| formula | symmetry | functional | formation energy [eV atom⁻¹] |
|---|---|---|---|
| BaPd2Bi2 intermetallic | P4/mmm | DFT-PBE | -0.50 |
| SnSi5C6 | P3m1 | DFT-r2SCAN | -0.07 |